Computed values

With DD-PBE0 on HSE06 geometries, we obtain for Cl(O)-H(i) in monoclinic zirconium oxide (space group P2_1/c, no. 14) (charge +1, spin 1/2, on the O site with 3 Zr at a mean 2.09 Å, about C1 symmetry, nucleus: Zr with 7 O at 2.05 to 2.29 Å, 3.17 Å from the atom with the most spin) (remark: hardly checked against measurements for such a metal; this charge is never the stable one; the orbital term is left out, and may be large; the isotropic part lacks core polarization) a ⁹¹Zr anisotropic hyperfine coupling constant b (A∥ = a + 2b) of -5.06 MHz.

Calculations on Sc(Hf)-Sr(Hf) in ordered Hf0.5Zr0.5O2 (space group Pc, no. 7) (polar orthorhombic phase, Hf and Zr in alternate (001) planes, charge 0, spin 1/2, about C1 symmetry, nucleus: Zr with 7 O at 2.01 to 2.29 Å, 4.04 Å from the atom with the most spin) with PBEsol on HSE06 geometries (remark: a lower, rearranged state exists; the isotropic part lacks core polarization) yield a ⁹¹Zr anisotropic hyperfine coupling constant b (A∥ = a + 2b) of -6.05 MHz.